Simulation summary

formula, system, theory, CBM depth below vacuum [eV]
Sb₂S₃, nanosheet, PBE+D4, 4.46
GeTe, nanosheet, optB88-vdW, 3.57
HfMoS4, "sheet, +2.25% biaxial strain in its plane", r2SCAN, 6.35
WSeTe, "nanosheet, -1.2% in-plane biaxial strain", HSE06@PBE, 3.08